Calculated properties

At the r²SCAN level, Li₄Mo₅O₁₇ [P1̄] shows an energy above hull of 2 meV/atom, a cohesive energy of 5.39 eV/atom and a density of 4.16 g/cm³. At the r²SCAN level, Pd₆Au₅Ga [Immm] shows an electrons per atom (filled shells, Ga 4p) of 2.0 and a band centre from the Fermi level (filled shells, Ga 4p) of -3.97 eV.